Calculations on a regular Al-Sn bond near the interface of amorphous Al2O3 on SnO(001) (0.7 Å into the SnO from interface 1, total charge 0, reaction: Al-Sn + H2 → Al-H + H-Sn) with HISS (remark: one path at one site in one model; not checked against measurements) yield an energy of the transition state relative to the neutral site alone and H2 in the gas of 2.75 eV and an energy of the final state relative to the neutral site alone and H2 in the gas of 2.34 eV.
With scalar-relativistic r2SCAN, we obtain for an isolated pair of neutral Ti and La atoms (lowest electronic state found, positive if the La end is positive) a dipole moment (1.3 Å apart) of 0.94 D, a dipole moment (1.4 Å apart) of 1.10 D, a dipole moment (1.5 Å apart) of 0.93 D, a dipole moment (1.6 Å apart) of 0.36 D, a dipole moment (1.8 Å apart) of 0.70 D and a dipole moment (2 Å apart) of 1.98 D.